First-principles data

(11-20) MgCd<sub>4</sub>S<sub>3</sub>Se<sub>2</sub> surface (space group R3m, no. 160), 4.2 Å film | PET-MAD-S 1.6 (machine-learned potential) | surface energy 0.37 J/m2
(010) ZnTiO<sub>3</sub> surface (space group Cmc2<sub>1</sub>, no. 36), 13.7 Å film | OFR2 (remark: doubtful: it includes the strain energy of another functional's geometry) | surface energy 0.58 J/m2